r²SCAN+rVV10 gives Pm-3m LaSn3(100) on P63mc CdSe(10-10) a shortest interfacial contact distance of 2.92 Å and a dipole-induced potential shift at the interface of -1.34 eV.
r²SCAN+rVV10 gives orthorhombic LaAsTe(001) grown on cubic Si(100) a shortest interfacial contact distance of 2.57 Å and a dipole-induced potential shift at the interface of -0.932 eV.